First-principles data

When Pd5Ni(101) surface (space group No. 123) (slab thickness = 7.9 Å) is calculated with WC (remark: doubtful: it includes the strain energy of another functional's geometry), the surface energy γ is 2.12 J/m^2.
We ran N12 on the (010) surface of VNiGe (space group P21/m) (12.1 Å film) (remark: doubtful: it includes the strain energy of another functional's geometry) and found that its surface energy γ is 2.25 J/m^2.
We ran DFT-r2SCAN on the (100) surface of ScFeC2 (space group P4/nmm) (9.9 Å film) and found that its surface energy γ is 1.94 J/m^2.
We ran r2SCAN+rVV10 on MgScNi(001) surface (space group No. 63) (slab thickness = 7.5 Å) and found that its surface energy γ is 1.53 J/m^2.